Computed values

Within DFT-r2SCAN, P substituting for O (4-fold site) in La2MoO6 (I41/acd) (1 in 24) is found to have a total spin magnetic moment of the cell of 1 μ_B and a largest atomic spin magnetic moment of 0.197 μ_B.
Within LDA+U, a Vac_Ge^{×} center in GeMnO3 (#63) (cell size N_atoms = 30) (remark: not the ground state) is found to have a total spin magnetic moment of the cell of 26 μ_B and a largest atomic spin magnetic moment of 4.663 μ_B.
Within mBEEF, a Vac_Sr^{×} center in double perovskite CoNbO6Sr2 (#225) (cell size N_atoms = 40) (remark: doubtful) is found to have a total spin magnetic moment of the cell of 18 μ_B.
Al substituting for Mo (site 3 of 3) in a sheet of W2Mo3S2Se8 (1 in 6) was studied in DFT-PBEsol (remark: doubtful), where its total spin magnetic moment of the cell equals 1 μ_B.
Within mBEEF, a P_S center (site 1 of 2) in HS2Ta (#160) (1 of 14 replaced) is found to have a total spin magnetic moment of the cell of 1 μ_B and a largest atomic spin magnetic moment of 0.263 μ_B.
Within DFT (LDA), a Co_Cu center in intermetallic Pd2CuIn (#123) (1 of 8 replaced) is found to have a total spin magnetic moment of the cell of 1.627 μ_B and a largest atomic spin magnetic moment of 1.655 μ_B.
A Vac_F^{×} center in lithium titanium fluoride Li2TiF6 (#162) (cell size N_atoms = 27) was studied in TASK, where its total spin magnetic moment of the cell equals 1 μ_B and its largest atomic spin magnetic moment equals 0.705 μ_B.
A S_As center (site 1 of 2) in ordered In0.2Al0.8As0.4Sb0.6 (#160) (x_S = 12.5%) was studied in DFT (LDA) (remark: doubtful: the moment doesn't fit the electron count, so bands are partly filled on this k-mesh), where its total spin magnetic moment of the cell equals 0.502 μ_B and its largest atomic spin magnetic moment equals 0.030 μ_B.
Within DFT-PBEsol, a neutral In vacancy in Sc2InN3 (Pmmm) (24-atom cell) (remark: doubtful: the moment doesn't fit the electron count, so bands are partly filled on this k-mesh) is found to have a total spin magnetic moment of the cell of 2.121 μ_B and a largest atomic spin magnetic moment of 0.360 μ_B.
Within DFT (LDA), a H_i^{×} center in manganese nickel chloride MnNiCl6 (#162) (cell size N_atoms = 24) is found to have a total spin magnetic moment of the cell of 16 μ_B and a largest atomic spin magnetic moment of 3.411 μ_B.
Co substituting for Si in Cu2SiS3 (Cmc21) (16.7% Co) was studied in mBEEF (remark: doubtful: the moment doesn't fit the electron count, so bands are partly filled on this k-mesh), where its total spin magnetic moment of the cell equals 1.982 μ_B and its largest atomic spin magnetic moment equals 2.069 μ_B.
Within SCAN+rVV10, Zn substituting for W in WO3 (P-421m) (1 in 8) is found to have a total spin magnetic moment of the cell of 4 μ_B and a largest atomic spin magnetic moment of 1.073 μ_B.
A Sb_Te center (site 1 of 2) in Cd6SSe3Te2 (#6) (1 of 8 replaced) was studied in DFT-PBEsol (remark: doubtful), where its total spin magnetic moment of the cell equals 0.164 μ_B and its largest atomic spin magnetic moment equals 0.034 μ_B.
An O_F center (next to 1 Mg and 2 Mn) in magnesium manganese fluoride MgMnF4 (#14) (1 of 24 replaced) was studied in DFT-PBEsol, where its total spin magnetic moment of the cell equals 1 μ_B and its largest atomic spin magnetic moment equals 4.298 μ_B.
A Pt_Au center in rubidium gold chloride RbAuCl4 (#15) (1 of 6 replaced) was studied in DFT-PBEsol, where its total spin magnetic moment of the cell equals 1 μ_B and its largest atomic spin magnetic moment equals 0.430 μ_B.
Within DFT-r2SCAN, a neutral Sr vacancy in BaSrFe2O6 (P4/mmm) (40-atom cell) (remark: doubtful: two programs disagree under PBEsol) is found to have a total spin magnetic moment of the cell of 30.94 μ_B.
Se substituting for Cu in 3R beta-CuCNS (R3m) (1 in 16) was studied in r2SCAN+D3(BJ)-ATM (remark: doubtful), where its total spin magnetic moment of the cell equals 0.499 μ_B and its largest atomic spin magnetic moment equals 0.021 μ_B.
Neutral antisite vanadium on the bromine sublattice (next to 3 V) in a sheet of vanadium cadmium bromide V2CdBr6 (cell size N_atoms = 27) was studied in DFT (LDA) (remark: not the ground state; doubtful), where its total spin magnetic moment of the cell equals 12 μ_B and its largest atomic spin magnetic moment equals 2.758 μ_B.
A Sb_i^{×} center in B4P3Sb (#38) (cell size N_atoms = 64) was studied in B3LYP, where its total spin magnetic moment of the cell equals 1 μ_B and its largest atomic spin magnetic moment equals 0.045 μ_B.
Within DFT (LDA), a Vac_As^{×} center in potassium sodium gold arsenide KNa2Au3As2 (#166) (cell size N_atoms = 32) (remark: doubtful) is found to have a total spin magnetic moment of the cell of 0.001 μ_B and a largest atomic spin magnetic moment of 0.000 μ_B.
Within DFT-PBEsol, hexagonal Gd2O3 (#164) is found to have a total spin magnetic moment of the cell of 84 μ_B and a largest atomic spin magnetic moment of 6.839 μ_B.
A Na_Ga center in gallium arsenide GaAs (1 of 16 replaced) was studied in HISS (remark: doubtful), where its total spin magnetic moment of the cell equals 0.250 μ_B and its largest atomic spin magnetic moment equals 0.020 μ_B.
Within DFT-PBEsol, a Zn_Co center in silver cobalt fluoride AgCoF4 (#10) (1 of 4 replaced) is found to have a total spin magnetic moment of the cell of 3.003 μ_B and a largest atomic spin magnetic moment of 2.964 μ_B.
A Fe_Pd center in lead palladium fluoride PbPdF4 (#140) (1 of 4 replaced) was studied in DFT-PBEsol, where its total spin magnetic moment of the cell equals 4.074 μ_B and its largest atomic spin magnetic moment equals 3.511 μ_B.
Within DFT-PBEsol, a Sb_W center in barium tungsten oxide BaWO4 (#15) (1 of 4 replaced) (remark: doubtful: it relaxed to a cell whose proportions differ from the given one's by over 8%) is found to have a total spin magnetic moment of the cell of 1 μ_B and a largest atomic spin magnetic moment of 0.148 μ_B.
Within DFT-PBEsol, a Va_Sr^{×} center (site 2 of 2) in strontium vanadium nitride Sr3VN3 (#63) (cell size N_atoms = 28) is found to have a total spin magnetic moment of the cell of 2 μ_B and a largest atomic spin magnetic moment of 0.332 μ_B.
Within DFT (LDA), an I_S center (site 4 of 4) in bismuth sulfide BiS2 (#12) (1 of 24 replaced) is found to have a total spin magnetic moment of the cell of 0.998 μ_B and a largest atomic spin magnetic moment of 0.307 μ_B.
A neutral Rb vacancy (site 2 of 2) in Rb4KI5 (Immm) (30-atom cell) was studied in DD-r2SCANH, where its total spin magnetic moment of the cell equals 1 μ_B and its largest atomic spin magnetic moment equals 0.197 μ_B.
Within HSE06+D3(BJ), a Si_Ga center (next to 1 In and 3 Se) in GaIn2Se2Te (#156) (x_Si = 16.7%) (remark: doubtful) is found to have a total spin magnetic moment of the cell of 0.500 μ_B and a largest atomic spin magnetic moment of 0.059 μ_B.
A Vac_P^{×} center (site 6 of 8) in ordered In0.125Ga0.25Al0.625P (#6) (cell size N_atoms = 32) was studied in DFT (LDA) (remark: doubtful), where its total spin magnetic moment of the cell equals 0.092 μ_B and its largest atomic spin magnetic moment equals 0.006 μ_B.
A P_S center (site 4 of 4) in MnS4Sb2 (#2) (1 of 16 replaced) was studied in rVV10 (remark: not the ground state), where its total spin magnetic moment of the cell equals 19 μ_B and its largest atomic spin magnetic moment equals 4.250 μ_B.
Within rVV10, Bi substituting for Os in OsCl4 (Cmmm) (1 in 6) is found to have a total spin magnetic moment of the cell of 3 μ_B and a largest atomic spin magnetic moment of 1.285 μ_B.